Computed values

HfVN [P4/nmm, #129] was studied in r2SCAN meta-GGA, where its shear modulus equals 157 GPa and its Young's modulus equals 389 GPa. Within r²SCAN+rVV10, TlHgCl3 [P3121] is found to have a shear modulus of 6 GPa and a Young's modulus of 15 GPa. YbIrAs [P-62m, #189] was studied in r2SCAN meta-GGA, where its shear modulus equals 75 GPa and its Young's modulus equals 190 GPa. Within r2SCAN meta-GGA, Heusler MgNi2In [Fm-3m] is found to have a shear modulus of 44 GPa and a Young's modulus of 117 GPa. Within r2SCAN meta-GGA, Li2PtSb [F-43m, #216] is found to have a shear modulus of 34 GPa and a Young's modulus of 90 GPa. CsPdF5 [P1, #1] (nonmagnetic calculation) was studied in r²SCAN+rVV10, where its shear modulus equals 9 GPa and its Young's modulus equals 23 GPa. TiV2H6 [Immm, #71] was studied in r2SCAN meta-GGA, where its shear modulus equals 58 GPa and its Young's modulus equals 151 GPa. Within r²SCAN+rVV10, Au2HfCl4F2 [Fmmm, #69] is found to have a shear modulus of 17 GPa and a Young's modulus of 42 GPa. V3OS [Cmcm, #63] was studied in DFT (PBE), where its shear modulus equals 59 GPa and its Young's modulus equals 163 GPa. Within r2SCAN meta-GGA, Li5Mo3O8 [R3m, #160] is found to have a shear modulus of 92 GPa and a Young's modulus of 227 GPa. Within DFT (PBE), LiB6S3 [C2/m, #12] is found to have a shear modulus of 61 GPa and a Young's modulus of 154 GPa. Within r2SCAN meta-GGA, LiPF6 [R-3, #148] is found to have a shear modulus of 22 GPa and a Young's modulus of 52 GPa. Mo4CoSiB2 [I4/mcm, #140] was studied in r2SCAN meta-GGA, where its shear modulus equals 116.3 GPa and its Young's modulus equals 306 GPa. LuFe2Si2 [Pbcm, #57] was studied in r2SCAN meta-GGA, where its shear modulus equals 104.1 GPa and its Young's modulus equals 248 GPa. ZrFe2P2 [I4/mmm, #139] was studied in r2SCAN meta-GGA, where its shear modulus equals 134 GPa and its Young's modulus equals 330 GPa. Tl2Hg3Ge2Se8 [P222, #16] was studied in r²SCAN+rVV10, where its shear modulus equals 14 GPa and its Young's modulus equals 37 GPa. Within r2SCAN meta-GGA, VN [I41md, #109] is found to have a shear modulus of 290.3 GPa and a Young's modulus of 685 GPa. Measurements on VN (Fm-3m) find a shear modulus of 159 GPa (isotropic average). Measurements on VN (cubic, Fm-3m) find a Young's modulus of 380 GPa (298 K). LuPtSn [F-43m, #216] was studied in r2SCAN meta-GGA, where its shear modulus equals 40 GPa and its Young's modulus equals 106 GPa. Within DFT (PBE), LiB4N4 [P-6m2, #187] is found to have a shear modulus of 94 GPa and a Young's modulus of 228 GPa. Within r2SCAN meta-GGA, MgAlSi [Pnma, #62] is found to have a shear modulus of 36 GPa and a Young's modulus of 93 GPa. Within r²SCAN+rVV10, Hg2PO3F [Ibam, #72] is found to have a shear modulus of 10 GPa and a Young's modulus of 28 GPa. Within r2SCAN meta-GGA, YZrTaO6 [Pc] (no spin) is found to have a shear modulus of 77 GPa and a Young's modulus of 202 GPa. CsAuTe2 [P4/mbm, #127] was studied in r²SCAN+rVV10, where its shear modulus equals 10 GPa and its Young's modulus equals 27 GPa. Hf2BeP2 [P63/mmc, #194] was studied in r2SCAN meta-GGA, where its shear modulus equals 91.4 GPa and its Young's modulus equals 229 GPa. IrCuB [Fddd, #70] was studied in DFT (PBE), where its shear modulus equals 58 GPa and its Young's modulus equals 158 GPa. Within r2SCAN meta-GGA, half-Heusler MgAuSn [F-43m, #216] is found to have a shear modulus of 30 GPa and a Young's modulus of 80 GPa. Tl2S [R-3m, #166] was studied in r²SCAN+rVV10, where its shear modulus equals 9 GPa and its Young's modulus equals 24 GPa. Within r2SCAN meta-GGA, MgAlO(PO4) [C2/m, #12] is found to have a shear modulus of 65 GPa and a Young's modulus of 159 GPa. Within r2SCAN meta-GGA, TiCo2Al5 [I4/mmm, #139] is found to have a shear modulus of 99.8 GPa. Within r2SCAN meta-GGA, Pt2Sn3Sb3 [R-3, #148] is found to have a shear modulus of 40 GPa and a Young's modulus of 104 GPa. ZnCN2 [Fdd2, #43] was studied in r²SCAN+rVV10, where its shear modulus equals 26 GPa and its Young's modulus equals 69.9 GPa. Within r2SCAN meta-GGA, Cr3Ni3SiP2 [P-62m] is found to have a shear modulus of 87 GPa and a Young's modulus of 218 GPa.